Computed values

1. hcp Ru(0001) / L10 TiAl(101) junction, listed from the bottom up, matched at 4:2 surface cells, strained by up to 2.7%, close-packed rows parallel: PBEsol + Landauer transport (remark: the same calculation in r2SCAN missed its lab check on sharp joins of pure metals; an idealized interface; its magnetic state is unsure) resistance–area product (RA) 1.01 fΩ m², mean electron reflectivity seen from the lower Ru 67.9 %, mean electron reflection probability for incidence from the upper TiAl 39.4 %, area-normalized Landauer conductance 0.5329 ×10¹⁵ S/m²
2. EtCp adsorbed on Si-terminated NiSi2(111): optB88-vdW//rev-vdW-DF2 (remark: the same calculation in rev-vdW-DF2 missed its lab check) formation energy ΔE<sub>f</sub> with respect to gaseous CH<sub>4</sub> and H<sub>2</sub> 6.03 eV
3. aqueous complexation reaction [Ru(H<sub>2</sub>O)<sub>6</sub>]3+ + C<sub>5</sub>H<sub>5</sub>N = [Ru(C<sub>5</sub>H<sub>5</sub>N)(H<sub>2</sub>O)<sub>5</sub>]3+ + H<sub>2</sub>O, ligand, in any protonation state: pyridine: PBE0-D3(BJ)/SMD//B3LYP-D4 with 12 explicit outer waters (remark: the same calculation in ωB97M-V/SMD missed its lab check; the method's mean absolute error on like measurements is 2.2 log units) log10 of the stability constant at 25 °C 9.0
4. reaction of adsorbed cyclo[C(O)CCHCH<sub>2</sub>CCHCHCH<sub>2</sub>] with adsorbed O to adsorbed cyclo[C(O)CCHCHCCHCHCH<sub>2</sub>] and OH on Rh(211): harmonic transition-state theory on rev-vdW-DF2 (remark: this method missed its lab check on barriers) log10 of the forward rate coefficient in s⁻¹ per surface site at 200 °C, for unit coverages of the reactants 2.8, log10 of the forward rate coefficient in s⁻¹ per surface site at 300 °C, for unit coverages of the reactants 4.5, log10 of the forward rate coefficient in s⁻¹ per surface site at 400 °C, for unit coverages of the reactants 5.7, log10 of the reverse rate constant in s⁻¹ at 300 °C, per site at unit coverages 0.1
5. gaseous Ni(O2CH)2, name: bis(formato)nickel: binary-encounter-Bethe (BEB) theory on Hartree-Fock orbitals with an ωB97M-V threshold (remark: not checked against measurements; Hartree-Fock's electronic state may differ from DFT's; a ground state's spin is unsure) total electron-impact ionization cross section at 12 eV 0.115 Å², total electron-impact ionization cross section at 15 eV 0.701 Å², total electron-impact ionization cross section at 20 eV 2.31 Å², total electron-impact ionization cross section at 30 eV 5.57 Å², total electron-impact ionization cross section at 50 eV 9.07 Å², total electron-impact ionization cross section at 70 eV 10.5 Å²
6. monoclinic hafnia, In-for-Hf substitution, in its lowest form at each charge: DD-r2SCAN (remark: not checked against measurements) lowest diagonal component of the elastic dipole tensor in its principal axes, for charge state -1 and a Fermi level at the valence band edge (positive if it swells the crystal) 2.9 eV, intermediate principal value of the elastic dipole tensor (positive = expansive) for charge state -1, Fermi level at the VBM 3.4 eV, highest principal component of the elastic dipole tensor, P<sub>max</sub> (charge state -1, Fermi level at the valence band maximum, positive for expansion of the host) 7.7 eV
7. a-AlF<sub>3</sub>, reaction AlI* + F* + HI(g) → AlI2* + HF(g) at a top Al atom (originally bonded to 5 F), 1.39 nm² cell: rev-vdW-DF2//r2SCAN+rVV10 (remark: not checked against measurements; one site of one small amorphous model) reaction energy of the ligand uptake step 0.63 eV
8. Nb(CH<sub>3</sub>O)<sub>5</sub>* + H* -> Nb(CH<sub>3</sub>O)<sub>4</sub>* + CH<sub>3</sub>OH* step on the Si-terminated NbSi<sub>2</sub>(10-12) slab: harmonic transition-state theory on r2SCAN+rVV10//rev-vdW-DF2 (remark: the same calculation in rev-vdW-DF2 missed its lab check on barriers; the barrier may be far too high, as the path may not begin at the reactant's lowest pose) log10 of the forward rate coefficient in s⁻¹ per surface site at 200 °C, for unit coverages of the reactants -2.1, log10 of the forward rate coefficient in s⁻¹ per surface site at 300 °C, for unit coverages of the reactants 0.7, log10 of the forward rate coefficient in s⁻¹ per surface site at 400 °C, for unit coverages of the reactants 2.7, log10 of the reverse rate constant in s⁻¹ at 300 °C, per site at unit coverages 8.3